DFT results

Cu2SiO3 [Cmc21] (-1.6% biaxial strain in the (100) plane) was studied in rVV10, where its longest Cu bond length in the first coordination shell equals 1.894 Å and its lattice strain perpendicular to the (100) planes equals 2.209 %.
Within AM05, Al2WO6 [P-31m, No. 162] ((0001) plane strained biaxially by -1.2%) is found to have an average high-frequency dielectric constant of 5.267, a directionally averaged long-wavelength refractive index of 2.295 and a refractive index difference ne − no of 0.224.
AgCuIn2SeS3 [P1, No. 1] was studied in MACE-MPA-0 (machine-learned potential), where its atomic volume equals 24.4 A^3/atom.
D022 TaPd3 (ε_[100] = +3.6%, uniaxial) was studied in DFT (PBEsol) (remark: without LO-TO splitting), where its maximum zone-center phonon frequency (no LO-TO splitting) equals 210 cm^-1.
Within DFT (PBEsol), ordered HgSn0.5Ge0.5P2 [I-4, No. 82] is found to have a Voigt–Reuss–Hill shear modulus of 34.30 GPa, a VRH-averaged elastic modulus E of 88.50 GPa, an elastic stiffness coefficient c11 of 100.7 GPa, an elastic stiffness coefficient c12 of 54.68 GPa, an elastic stiffness coefficient c13 of 56.09 GPa and an elastic stiffness coefficient c33 of 97.50 GPa.
Within DFT (PBEsol), WMo2Cr [P4/mmm, No. 123] is found to have a Debye temperature from elastic constants of 433.9 K.
ordered Al0.5Ga1.5PBi [C2, No. 5] was studied in B3LYP, where its calculated band gap Eg equals 0.98 eV.
Within DFT (PBEsol), B3N2P [I-4m2] is found to have a formation energy per atom of -0.62 eV per atom.
Sc5C3N [P6_3mc, No. 186] (+4.5% shear deformation between [0001] and [1-100]) was studied in HSEsol, where its calculated band gap Eg equals 0.56 eV.
Within r2SCAN meta-GGA, B4PAsSb2 [Amm2, No. 38] ((010) plane strained biaxially by -1.5%) is found to have an E_strain of 7.222 meV atom⁻¹ and an average in-plane stress (tensile positive) of -5.088 GPa.
Within r2SCAN meta-GGA, LiO [P-62m, No. 189] (ε_[1-100] = +1%, uniaxial) is found to have an average κL at 300 K of 8.000 W/mK, a 300 K lattice thermal conductivity (LTC) transverse to the c axis of 6.967 W/mK, a c-axis phonon thermal conductivity κph at T = 300 K of 10.06 W/mK and a Tr(κL)/3 at 300 K with zero isotopic mass variance of 8.038 W/mK.
Within PET-OMAD-S (machine-learned potential), Sc3AgAl3Ge2 [P-62m, No. 189] is found to have an elastic stiffness coefficient c44 of 58.12 GPa, an isotropic Poisson ratio (VRH) of 0.299, a polycrystalline longitudinal elastic wave velocity vl of 5.524 km s⁻¹, an aggregate shear-wave velocity VS of 2.960 km s⁻¹ and a Debye temperature from elastic constants of 377.8 K.
CaAg2Te2 [P-3m1, No. 164] was studied in DFT (PBEsol), where its elastic stiffness coefficient c13 equals 36.68 GPa, its elastic stiffness coefficient c33 equals 75.03 GPa, its elastic stiffness coefficient c44 equals 11.33 GPa, its isotropic Poisson ratio (VRH) equals 0.365, its polycrystalline longitudinal elastic wave velocity vl equals 3.316 km s⁻¹ and its aggregate shear-wave velocity VS equals 1.528 km s⁻¹.
ordered CdS0.2Te0.8 [R3m, No. 160] (ε_[1-100] = -1.6%, uniaxial) was studied in HSE06 hybrid DFT, where its calculated direct gap Eg,dir equals 1.079 eV, its E_strain equals 1.134 meV atom⁻¹ and its uniaxial stress (+ tensile, − compressive) equals -0.672 GPa.
LiAgAl2S4 [I-4] (on the lattice of LiAgAl2Se4) was studied in HSE06 hybrid DFT (remark: without LO-TO splitting), where its maximum zone-center phonon frequency (no LO-TO splitting) equals 383 cm^-1.
Ga3AlN3Sb [R3m, No. 160] was studied in PET-OMat-S (machine-learned potential), where its lowest zone-center optical phonon frequency (negative if imaginary) equals 39.64 cm^-1.
ordered Mg0.25Hg0.25Zn0.5Se [P3m1, No. 156] was studied in r2SCAN meta-GGA, where its electron band mass equals 0.11 m_0.
Within r2SCAN meta-GGA, ScGa2N3 [Imm2, No. 44] (using the ScIn2N3 cell parameters) is found to have an average nearest-neighbor distance ⟨dNN⟩ of 2.100 Å and an avg. NN distance at the Ga site (4 neighbors) of 2.113 Å.
Within PET-OMat-S (machine-learned potential), B7N6As [R3m] (remark: without LO-TO splitting) is found to have a maximum zone-center phonon frequency (no LO-TO splitting) of 1198 cm^-1.
Within M08-HX, Li2InAlSeS3 [P1] (+1.6% biaxial strain in the (001) plane, other dimensions held) is found to have a calculated band gap Eg of 5.86 eV.
NiAs-type NbS [P63/mmc] was studied in DFT-LDA, where its formation energy per atom equals -1.24 eV per atom.
Within r2SCAN meta-GGA, GaAl3P3As [Pmm2] is found to have an aggregate shear-wave velocity VS of 4.044 km s⁻¹ and a Debye temperature from elastic constants of 484.6 K.
Within PET-MAD-S 1.6 (machine-learned potential), Pt2ZnB [Imma, No. 74] is found to have a formation energy per atom of -0.18 eV per atom.
Within HSE06 hybrid DFT, K2Li2PtO4 [C2/m, No. 12] (ε_[001] = -0.5%, uniaxial) is found to have a longest O bond length in the first coordination shell of 2.066 Å and a mean transverse normal strain of 0.123 %.